Relaxed structures from a DFT study of a free-standing (100) film of 6 cation layers cut from θ (C2/m) Al2O3; indexed on a 11.8 × 2.9 × 5.6 Å cell, 2×1 cell, with 2 HCl taken up on each face per 33 Å² cell

They can include metastable forms, forms that only their symmetry keeps from distorting, and reference structures, such as a clean host or a free molecule. Many lattices were held, and may come from another functional. Learned potentials proposed many of the starting structures, and made any amorphous part.

A film (24 Al, 4 Cl, 4 H and 36 O atoms), relaxed in r2SCAN+rVV10:
68
Lattice="5.8074 0 0 0 5.6099 0 0 0 34.5" pbc="T T F"
Cl 0.188 0.525 7.018
H 1.237 1.297 7.213
Cl 2.904 2.633 7.548
H 4.509 1.15 8.734
O 4.442 1.313 9.705
Al 2.816 2.797 9.787
O 1.405 1.535 9.871
O 4.393 3.863 9.874
O 1.408 4.024 9.879
Al 0.064 2.781 10.081
Al 4.37 5.395 10.725
Al 1.443 5.587 10.681
O 5.806 5.547 11.701
O 2.911 5.555 11.664
O 2.92 2.665 11.764
O 5.792 2.657 11.87
Al 1.481 2.703 12.776
Al 4.326 2.699 12.807
Al 2.903 5.437 13.547
O 1.464 4.254 13.593
O 4.348 4.261 13.599
Al 0.005 5.426 13.556
O 1.464 1.175 13.719
O 4.346 1.171 13.733
O 0.005 5.603 15.476
O 2.903 5.607 15.484
Al 1.456 1.348 15.649
O 0.002 2.524 15.611
O 2.907 2.528 15.613
Al 4.356 1.345 15.652
Al 0.003 4.078 16.424
Al 2.905 4.082 16.424
O 1.453 4.132 17.406
O 4.358 4.132 17.407
O 1.454 1.221 17.509
O 4.358 1.22 17.51
Al 0.003 1.272 18.49
Al 2.906 1.273 18.489
O 0.005 2.825 19.298
O 2.904 2.825 19.297
Al 1.454 4 19.269
Al 4.358 3.995 19.269
O 0.007 5.363 19.441
O 2.901 5.363 19.44
O 1.454 4.177 21.189
O 4.358 4.169 21.188
O 4.358 1.107 21.316
O 1.454 1.101 21.398
Al 2.917 5.532 21.353
Al 5.799 5.531 21.355
Al 4.354 2.647 22.164
Al 1.457 2.686 22.186
O 2.914 2.707 23.159
O 5.802 2.708 23.152
O 2.924 5.378 23.205
O 5.794 5.379 23.211
Al 1.458 0.126 24.046
Al 4.356 5.271 24.238
O 1.454 1.614 24.928
O 4.355 1.225 25.006
Al 3.032 2.478 25.111
Al 5.679 2.48 25.065
O 4.359 3.758 25.126
Cl 1.478 4.423 25.78
O 5.79 2.331 26.958
H 0.819 2.13 27.426
Cl 2.918 2.175 27.463
H 4.973 2.194 27.482
